Compound & Case & Method & Remark & Passivation reaction energy at the midgap Fermi level of amorphous InGaZnO4, chemical potential set by F2 molecules (negative if exothermic) [eV] & E_pass for passivation with 2 HF molecules and H2 evolution, negative if exothermic, E_F = midgap of amorphous InGaZnO4 [eV] \\
\hline
oxygen vacancy with 2 incorporated fluorine atoms near the interface of amorphous SiO2 on amorphous InGaZnO4 & 6.3 angstroms inside the InGaZnO4 (amorphous) from interface 2 & HISS & one site in one model; an unsure charge correction; a lower structure may be missing; its depth differs with its charge; not checked against measurements & -4.80 & 1.29 \\